{"compound": "SiBrCl2(ads) on Mo5Si3(110) with Si termination", "method": "rev-vdW-DF2", "remark": "this method missed its lab check", "formation energy (against HCl(g), SiH4(g), HBr(g) and H2(g)) [eV]": -3.58}
{"compound": "N_O in amorphous In-Ga oxide (In:Ga = 1:1)", "system": "O site originally coordinated by two Ga at 1.84 and 1.84 Å and one In at 2.18 Å", "method": "HSE06 (relaxed in HSE06)", "remark": "a learned potential made the glass; not checked against measurements, and a related check on crystals missed; one site in one model", "transition level below conduction band (0/-1) [eV]": 0.43, "transition level above valence band (0/-1) [eV]": 2.41}